## amorphous mixed oxide of indium, gallium and zinc in the atomic proportions 3:1:1, O atom (bonded to 3 In; to 4 In without the defect; 3.63 Å from the defect) at interstitial H (charge -1; as a hydroxyl; nearest metals Ga at 2.6 Å, Ga at 2.7 Å, In at 2.7 Å, In at 2.8 Å and In at 3.2 Å)
LAK on r2SCAN geometries results
remark: such values missed their lab check; a learned potential made the glass; metals trap two of the electrons, and in HSE06 such forms are almost never as stable as charge +1
¹⁷O quadrupolar coupling constant C_Q: 3.27 MHz

## a-GaZnO (Ga:Zn = 2:1), O atom (bonded to 3 Ga and 1 Zn; to 2 Ga and 1 Zn without the defect; 3.94 Å from the defect) at an O vacancy (charge +2; the missing O was bonded to 2 Ga and 1 Zn; nearest metals Ga at 1.9 Å, Ga at 2.1 Å, Zn at 2.5 Å, Ga at 3.4 Å and Ga at 3.5 Å)
HSE06 on r2SCAN geometries results
remark: such values missed their lab check; a learned potential made the glass
¹⁷O quadrupolar coupling constant C_Q: 4.00 MHz

## amorphous mixed oxide of indium, gallium and zinc in the atomic proportions 1:4:1, O atom (bonded to 1 In, 2 Ga and 1 Zn; 2.91 Å from the defect) at interstitial H (charge -1; as H on metal; nearest metals Ga at 1.6 Å, Zn at 2.4 Å, Ga at 2.8 Å, Zn at 2.9 Å and Ga at 3.0 Å)
DFT-r2SCAN results
remark: such values missed their lab check; a learned potential made the glass; usually not the lowest form at this charge
¹⁷O quadrupolar coupling constant C_Q: 3.50 MHz
EFG asymmetry parameter η: 0.17

## amorphous In-Ga-Zn oxide (In:Ga:Zn = 2:3:1), O atom (bonded to 1 Ga and 2 Zn; 3.57 Å from the defect) at an O vacancy holding one H (charge -1; as H on metal; the missing O was bonded to 2 In and 1 Ga; nearest metals In at 1.6 Å, Ga at 2.4 Å, In at 2.4 Å, Ga at 2.8 Å and Zn at 3.1 Å)
LAK on r2SCAN geometries results
remark: such values missed their lab check; a learned potential made the glass; metals trap two of the electrons, and in HSE06 such forms are almost never as stable as charge +1
¹⁷O quadrupolar coupling constant C_Q: 4.26 MHz

## a-InGaO (In:Ga = 1:1), O atom (bonded to 2 In and 1 Ga; 3.47 Å from the defect) at interstitial H (charge +1; as a hydroxyl; nearest metals In at 2.5 Å, Ga at 2.5 Å, Ga at 2.7 Å, Ga at 3.1 Å and Ga at 3.1 Å)
LAK on r2SCAN geometries results
remark: such values missed their lab check; a learned potential made the glass; includes a lasting rearrangement of the glass
¹⁷O quadrupolar coupling constant C_Q: 4.54 MHz

## amorphous mixed oxide of indium, gallium and zinc in the atomic proportions 1:1:2, O atom (bonded to 2 In and 1 Zn at 1.89 to 2.13 Å), defect-free, quenched sample 8
r2SCAN with semicore states results
remark: such values missed their lab check; a learned potential made the glass
¹⁷O quadrupolar coupling constant C_Q: 3.86 MHz

## amorphous Ga-Zn oxide (Ga:Zn = 1:1), O atom (bonded to 2 Ga and 1 Zn; to 2 Ga and 2 Zn without the defect; 2.72 Å from the defect) at an O vacancy (charge 0; the missing O was bonded to 4 Zn; nearest metals Zn at 1.8 Å, Zn at 1.8 Å, Zn at 1.9 Å, Zn at 3.0 Å and Ga at 3.3 Å)
HSE06 on r2SCAN geometries results
remark: such values missed their lab check; a learned potential made the glass
¹⁷O quadrupolar coupling constant C_Q: -3.59 MHz

## a-GaZnO (Ga:Zn = 5:1), O atom (bonded to 2 Ga and 1 Zn; 2.85 Å from the defect) at an O vacancy (charge 0; the missing O was bonded to 3 Ga; nearest metals Ga at 1.5 Å, Ga at 1.5 Å, Ga at 2.0 Å, Ga at 3.2 Å and Zn at 3.3 Å)
LAK on r2SCAN geometries results
remark: such values missed their lab check; a learned potential made the glass
¹⁷O quadrupolar coupling constant C_Q: 5.09 MHz

## Ga2O3 in the amorphous phase, O atom (neighbours Ga at 1.82 Å (which has 4 O), Ga at 1.86 Å (4 O), Ga at 1.95 Å (6 O); 3.97 Å from the defect) at interstitial H (charge -1; as H on metal; nearest metals Ga at 1.5 Å, Ga at 2.5 Å, Ga at 2.8 Å, Ga at 3.2 Å and Ga at 3.4 Å)
DFT-r2SCAN results
remark: such values missed their lab check; a learned potential made the glass; usually not the lowest form at this charge
¹⁷O quadrupolar coupling constant C_Q: 5.65 MHz
EFG asymmetry parameter η: 0.39

## amorphous mixed oxide of indium, gallium and zinc in the atomic proportions 1:2:1, O atom (bonded to 1 In and 2 Ga; 2.84 Å from the defect) at an O vacancy holding two H (charge 0; as two H on metals; the missing O was bonded to 1 In, 1 Ga and 1 Zn; nearest metals Zn at 1.8 Å, Ga at 2.1 Å, In at 2.6 Å, Ga at 3.1 Å and Ga at 3.2 Å)
DFT-r2SCAN results
remark: such values missed their lab check; a learned potential made the glass
¹⁷O quadrupolar coupling constant C_Q: 5.57 MHz
EFG asymmetry parameter η: 0.35

## amorphous In-Zn oxide (In:Zn = 5:1), O atom (bonded to 4 In at 2.07 to 2.38 Å), defect-free, quenched sample 4
r2SCAN with semicore states results
remark: such values missed their lab check; a learned potential made the glass
¹⁷O quadrupolar coupling constant C_Q: 2.80 MHz

## amorphous mixed oxide of indium, gallium and zinc in the atomic proportions 5:1:6, O atom (bonded to 2 In and 2 Zn; 3.93 Å from the defect) at interstitial H (charge +1; as a hydroxyl; nearest metals Zn at 2.5 Å, Zn at 2.5 Å, Zn at 2.5 Å, Zn at 2.6 Å and Zn at 2.8 Å)
HSE06 on r2SCAN geometries results
remark: such values missed their lab check; a learned potential made the glass; includes a lasting rearrangement of the glass
¹⁷O quadrupolar coupling constant C_Q: 4.28 MHz

## a-GaZnO (Ga:Zn = 1:5), O atom (neighbours Zn at 1.87 Å (which has 3 O), Zn at 1.93 Å (4 O), Zn at 1.98 Å (4 O), Zn at 2.29 Å (4 O); 2.61 Å from the defect) at interstitial H (charge -1; as H on metal; nearest metals Zn at 1.7 Å, Zn at 1.7 Å, Ga at 2.9 Å, Zn at 3.2 Å and Zn at 3.2 Å)
LAK on r2SCAN geometries results
remark: such values missed their lab check; a learned potential made the glass; usually not the lowest form at this charge; the sign means little, as η is near 1
¹⁷O quadrupolar coupling constant C_Q: 3.56 MHz
EFG asymmetry parameter η: 0.94

## amorphous mixed oxide of indium, gallium and zinc in the atomic proportions 3:1:2, O atom (bonded to 1 In and 3 Zn; 3.94 Å from the defect) at an O vacancy (charge +2; the missing O was bonded to 2 In, 1 Ga and 1 Zn; nearest metals In at 2.0 Å, Ga at 2.1 Å, In at 2.6 Å, Zn at 2.8 Å and Zn at 3.2 Å)
DFT-r2SCAN results
remark: such values missed their lab check; a learned potential made the glass; includes a lasting rearrangement of the glass; the sign means little, as η is near 1
¹⁷O quadrupolar coupling constant C_Q: 2.75 MHz
EFG asymmetry parameter η: 0.94

## a-InZnO (In:Zn = 1:2), O atom (bonded to 2 In and 2 Zn; 3.68 Å from the defect) at interstitial H (charge +1; as a hydroxyl; nearest metals Zn at 2.3 Å, Zn at 2.4 Å, In at 2.5 Å, Zn at 2.5 Å and Zn at 2.6 Å)
HSE06 on r2SCAN geometries results
remark: such values missed their lab check; a learned potential made the glass
¹⁷O quadrupolar coupling constant C_Q: 3.09 MHz

## a-InGaO (In:Ga = 1:2), O atom (bonded to 2 In and 1 Ga; 3.34 Å from the defect) at an O vacancy (charge 0; the missing O was bonded to 3 Ga; nearest metals Ga at 1.5 Å, Ga at 1.6 Å, Ga at 2.6 Å, In at 3.1 Å and Ga at 3.4 Å)
LAK on r2SCAN geometries results
remark: such values missed their lab check; a learned potential made the glass
¹⁷O quadrupolar coupling constant C_Q: 4.59 MHz

## a-InZnO (In:Zn = 2:1), O atom (bonded to 3 In; to 4 In without the defect; 2.29 Å from the defect) at an O vacancy holding two H (charge 0; as two H on metals; the missing O was bonded to 3 In and 1 Zn; nearest metals In at 2.0 Å, In at 2.1 Å, In at 2.4 Å, Zn at 2.7 Å and In at 3.3 Å)
LAK on r2SCAN geometries results
remark: such values missed their lab check; a learned potential made the glass
¹⁷O quadrupolar coupling constant C_Q: 2.84 MHz

## a-InGaO (In:Ga = 1:5), O atom (bonded to 3 Ga at 1.85 to 1.89 Å) (the lower in coupling of 2 such), defect-free, quenched sample 4
r2SCAN with semicore states results
remark: such values missed their lab check; a learned potential made the glass
¹⁷O quadrupolar coupling constant C_Q: 5.33 MHz

## a-InZnO (In:Zn = 1:5), O atom (bonded to 1 In and 4 Zn; 3.61 Å from the defect) at an O vacancy (charge 0; the missing O was bonded to 2 In and 2 Zn; nearest metals In at 1.2 Å, Zn at 2.0 Å, In at 2.5 Å, Zn at 2.7 Å and Zn at 3.6 Å)
LAK on r2SCAN geometries results
remark: such values missed their lab check; a learned potential made the glass
¹⁷O quadrupolar coupling constant C_Q: 2.69 MHz

## a-InGaO (In:Ga = 2:1), O atom (bonded to 3 In and 1 Ga; 3.85 Å from the defect) at an O vacancy holding two H (charge +2; as one H on metal and a hydroxyl; the missing O was bonded to 4 In; nearest metals In at 2.1 Å, In at 2.2 Å, In at 2.5 Å, In at 2.6 Å and Ga at 3.6 Å)
LAK on r2SCAN geometries results
remark: such values missed their lab check; a learned potential made the glass
¹⁷O quadrupolar coupling constant C_Q: -2.92 MHz

## amorphous mixed oxide of indium, gallium and zinc in the atomic proportions 4:1:1, O atom (bonded to 2 In, 1 Ga and 1 Zn at 1.89 to 2.35 Å), defect-free, quenched sample 5
r2SCAN with semicore states results
remark: such values missed their lab check; a learned potential made the glass
¹⁷O quadrupolar coupling constant C_Q: -1.31 MHz

## amorphous mixed oxide of indium, gallium and zinc in the atomic proportions 2:1:3, O atom (bonded to 3 In; to 2 In and 1 Ga without the defect; 2.89 Å from the defect) at interstitial H (charge -1; as a hydroxyl; nearest metals In at 2.5 Å, In at 2.5 Å, Zn at 2.9 Å, In at 2.9 Å and Zn at 3.0 Å)
HSE06 on r2SCAN geometries results
remark: such values missed their lab check; a learned potential made the glass; metals trap two of the electrons, and in HSE06 such forms are almost never as stable as charge +1; includes a lasting rearrangement of the glass
¹⁷O quadrupolar coupling constant C_Q: 5.80 MHz

## a-InGaZnO4 cooled at a rate of 3 × 10¹² K/s, O atom (bonded to 2 In and 2 Ga; 3.24 Å from the defect) at an O vacancy (charge 0; the missing O was bonded to 1 In, 1 Ga and 1 Zn; nearest metals Ga at 1.6 Å, Zn at 1.6 Å, In at 1.9 Å, Ga at 3.5 Å and Ga at 3.6 Å)
DFT-r2SCAN results
remark: such values missed their lab check; a learned potential made the glass
¹⁷O quadrupolar coupling constant C_Q: -2.04 MHz
EFG asymmetry parameter η: 0.71

## a-GaZnO (Ga:Zn = 1:2), O atom (bonded to 4 Zn; 3.00 Å from the defect) at an O vacancy holding two H (charge +2; as one H on metal and a hydroxyl; the missing O was bonded to 4 Zn; nearest metals Zn at 1.8 Å, Zn at 1.9 Å, Zn at 2.1 Å, Zn at 2.4 Å and Zn at 3.4 Å)
HSE06 on r2SCAN geometries results
remark: such values missed their lab check; a learned potential made the glass
¹⁷O quadrupolar coupling constant C_Q: -2.83 MHz

## amorphous In-Zn oxide (In:Zn = 1:1), O atom (bonded to 2 In and 2 Zn; 2.65 Å from the defect) at an O vacancy with one H 3.4 Å away (charge -1; as H on metal; the missing O was bonded to 3 In and 1 Zn; the metals nearest to the vacant site are Zn at 1.6 Å, In at 1.9 Å, In at 1.9 Å, In at 2.8 Å and In at 3.4 Å)
HSE06 on r2SCAN geometries results
remark: such values missed their lab check; a learned potential made the glass; it may ionize in a larger cell; metals trap two of the electrons, and in HSE06 such forms are almost never as stable as charge +1
¹⁷O quadrupolar coupling constant C_Q: 2.22 MHz

## a-InZnO (In:Zn = 1:3), O atom (bonded to 2 In and 2 Zn; 3.41 Å from the defect) at an O vacancy (charge +2; the missing O was bonded to 1 In and 3 Zn; nearest metals Zn at 2.1 Å, Zn at 2.1 Å, In at 2.5 Å, Zn at 2.8 Å and In at 3.3 Å)
DFT-r2SCAN results
remark: such values missed their lab check; a learned potential made the glass
¹⁷O quadrupolar coupling constant C_Q: 2.63 MHz
EFG asymmetry parameter η: 0.75

## amorphous mixed oxide of indium, gallium and zinc in the atomic proportions 3:2:1, O atom (bonded to 2 In and 1 Ga; 3.47 Å from the defect) at interstitial H (charge -1; as a hydroxyl; nearest metals In at 2.5 Å, In at 2.6 Å, Ga at 2.6 Å, In at 2.6 Å and In at 2.8 Å)
LAK on r2SCAN geometries results
remark: such values missed their lab check; a learned potential made the glass; it may ionize in a larger cell; metals trap two of the electrons, and in HSE06 such forms are almost never as stable as charge +1; the sign means little, as η is near 1
¹⁷O quadrupolar coupling constant C_Q: 4.50 MHz

## a-InGaO (In:Ga = 3:1), O atom (bonded to 2 In and 2 Ga; 3.96 Å from the defect) at an O vacancy holding two H (charge 0; as two H on metals; the missing O was bonded to 3 In and 1 Ga; nearest metals Ga at 2.1 Å, In at 2.2 Å, In at 2.2 Å, In at 2.3 Å and In at 3.6 Å)
HSE06 on r2SCAN geometries results
remark: such values missed their lab check; a learned potential made the glass
¹⁷O quadrupolar coupling constant C_Q: 0.90 MHz

## amorphous mixed oxide of indium, gallium and zinc in the atomic proportions 1:3:6, O atom (bonded to 1 Ga and 2 Zn at 1.85 to 1.97 Å), defect-free, quenched sample 8
LAK on r2SCAN geometries results
remark: such values missed their lab check; a learned potential made the glass
¹⁷O quadrupolar coupling constant C_Q: 5.01 MHz

## In2O3 in the amorphous phase, O atom (bonded to 4 In; 2.96 Å from the defect) at interstitial H (charge +1; as a hydroxyl; nearest metals In at 2.6 Å, In at 2.6 Å, In at 2.6 Å, In at 2.7 Å and In at 2.8 Å)
HSE06 on r2SCAN geometries results
remark: such values missed their lab check; a learned potential made the glass
¹⁷O quadrupolar coupling constant C_Q: 2.35 MHz

## amorphous In-Ga-Zn oxide (In:Ga:Zn = 10:1:1), O atom (bonded to 3 In and 1 Zn; 3.50 Å from the defect) at interstitial H (charge -1; as a hydroxyl; nearest metals Ga at 2.5 Å, In at 2.7 Å, In at 2.9 Å, In at 2.9 Å and In at 2.9 Å)
DFT-r2SCAN results
remark: such values missed their lab check; a learned potential made the glass; metals trap two of the electrons, and in HSE06 such forms are almost never as stable as charge +1
¹⁷O quadrupolar coupling constant C_Q: 1.97 MHz
EFG asymmetry parameter η: 0.58

## amorphous mixed oxide of indium, gallium and zinc in the atomic proportions 5:1:3, O atom (bonded to 1 In and 2 Ga; 3.03 Å from the defect) at interstitial H (charge -1; as a hydroxyl; nearest metals In at 2.5 Å, In at 2.6 Å, In at 2.6 Å, Ga at 2.7 Å and Zn at 3.0 Å)
HSE06 on r2SCAN geometries results
remark: such values missed their lab check; a learned potential made the glass; it may ionize in a larger cell; metals trap two of the electrons, and in HSE06 such forms are almost never as stable as charge +1
¹⁷O quadrupolar coupling constant C_Q: 5.21 MHz